TaNi6Si (P4/mmm) by PET-OMat-S (machine-learned potential) -> wavenumber of the lowest-lying optical phonon at the Brillouin zone centre (negative if imaginary) 130.6 1/cm
Fe5Co2Pt (I-4m2) by MACE-MPA-0 (machine-learned potential) (remark: doubtful: the cells may differ in a second way, such as a distortion that only some of them made, so their differences needn't come from the stated change) -> ΔH_f -0.04 eV/atom
Ni2MnSb (Fm-3m), at the lattice parameters of Ni2MnGa by DFT (PBEsol) -> magnetic moment per atom 0.90 Bohr magnetons per atom [experiment: unstrained Ni2MnSb (L21, Fm-3m): saturation moment per atom 0.88 μB (spontaneous magnetisation at 4.2 or 5 K)]
Pd2AsTe (P-6m2) by DFT (r2SCAN) -> average DOS within approximately ±0.2 eV of the Fermi level 0.523 states/eV per atom, average v_F 5.969 10⁵ m/s, Hill-averaged shear modulus G_H 21.57 GPa, Hill Young's modulus E_H 60.96 GPa, elastic stiffness constant C11 148.5 GPa, elastic stiffness constant C12 112.0 GPa
Ba2PtCuSb2 (P-6m2) by DFT (PBEsol) -> ΔH_f -0.81 eV/atom
COSe (R3m), biaxially strained by +3% in the (10-10) plane by r2SCAN+D3(BJ) -> E_strain 2.182 meV per atom, mean in-plane normal stress in the tension-positive convention 0.444 GPa
K3MoO4 (I-43m) by DFT (r2SCAN) -> average DOS within approximately ±0.2 eV of the Fermi level 0.576 states/eV per atom, spin polarisation of the electronic states near the Fermi level 100 %, max. atomic spin moment m_s 0.748 μB
VFeNi4 (Cmmm) by DFT (PBEsol) (remark: doubtful) -> atomic volume 10.7 A^3/atom
ordered Mg0.5Cd0.25Zn0.25S (P3m1), P3m1 configuration, 30% heteroatomic pairs by DFT (PBEsol) -> atomic volume 22.2 A^3/atom
MnFe4Co2Pt (I4/mmm) by DFT (PBEsol) -> polycrystalline longitudinal sound velocity 5.647 km s⁻¹, transverse wave speed c_T in a polycrystalline solid 2.925 km s⁻¹, Debye temperature Θ_D from the average sound velocity 427.2 K
Dy2MnS5 (Pbam) by DFT (PBE) -> ΔH_f -1.76 eV/atom
In3AlN3Sb (Pm) by optPBE-vdW -> average DOS within approximately ±0.2 eV of the Fermi level 0.189 states/eV per atom